Simulation summary

MACE-MPA-0+D3(BJ) (machine-learned potential) predicts that GeSn3S5Se3 [#6] has a volume per atom of 23 Å^3/atom.
DFT (LDA) gives CsRbClI [P4mm] (-3.6% biaxial strain in the (001) plane, other dimensions held) (remark: doubtful) a hole effective mass m_h* harmonically averaged over directions of 1.027 m_e.